Computed values

With r2SCAN+rVV10, we obtain for (3,3-dimethyl-1-butyne)dicobalt hexacarbonyl on the bare Pd(111) surface (associative (non-dissociative) adsorption at 0.61 nm⁻²) (remark: partly dissociated, with a bond stretched by over 18%) a shortest bond from adsorbate C to surface Pd of 1.97 Å, a largest change in Co-C bond length on adsorption of 1.465 Å, a largest change in Co-Co bond length on adsorption of 0.242 Å and a largest change in C-H bond length on adsorption of 0.106 Å.